DFT results

When one W atom on free-standing pristine monolayer 1H-WSe2 is calculated with rev-vdW-DF2 on r2SCAN+rVV10 geometries (remark: not checked against measurements; assumes that the spin changes freely; a lower state that displaces an atom of the sheet isn't counted), the ΔE‡ for passage through the sheet from the most stable site is 1.76 eV.
When isolated Mn atom on a suspended pristine 1H-MoTe₂ monolayer is calculated with rev-vdW-DF2 on r2SCAN+rVV10 geometries (remark: not checked against measurements), the ΔE‡ for passage through the sheet from the most stable site is 2.95 eV.
We ran HSE06+rVV10 on r2SCAN+rVV10 geometries on isolated Co atom on a suspended pristine 1H-MoTe₂ monolayer (remark: not checked against measurements) and found that its ΔE‡ for passage through the sheet from the most stable site is 2.54 eV.
When isolated Re atom on a suspended pristine 1H-WSe₂ monolayer is calculated with r2SCAN+rVV10 (remark: not checked against measurements; a lower state that displaces an atom of the sheet isn't counted), the ΔE‡ for passage through the sheet from the most stable site is 1.22 eV.
We ran HSE06+rVV10 on r2SCAN+rVV10 geometries on one Ru atom on free-standing monolayer 1T-SnS2 with one S vacancy in the upper face (remark: not checked against measurements) and found that its ΔE‡ for passage through the sheet from the most stable site is 2.96 eV.
We ran HSE06+rVV10 on r2SCAN+rVV10 geometries on one Au atom on free-standing monolayer 1H-MoTe2 with one Mo vacancy (remark: not checked against measurements; leaving the opening costs more) and found that its ΔE‡ for passage through the sheet from the most stable site is 2.80 eV.
When one Pd atom on free-standing graphene with a divacancy whose 4 rim atoms are alternately substituted by N and O is calculated with rev-vdW-DF2 on r2SCAN+rVV10 geometries (remark: not checked against measurements; may not be converged; leaving the opening costs more), the ΔE‡ for passage through the sheet from the most stable site is 0.44 eV.
When one Nb atom on substrate-free monolayer 1H-MoS₂ with a Mo-centred vacancy including three of its first-shell S atoms (cut from the top face) is calculated with rev-vdW-DF2 on r2SCAN+rVV10 geometries (remark: not checked against measurements; leaving the opening costs more), the ΔE‡ for passage through the sheet from the most stable site is 1.88 eV.